First-principles data

Ga2Ni4FeMn (P4/mmm), uniaxial strain ∥ [001]: +1%
functional: HSE
remark: doubtful: it relaxed to a cell whose proportions differ from the given one's by over 8%
average volume per atom: 12.2 A^3/atom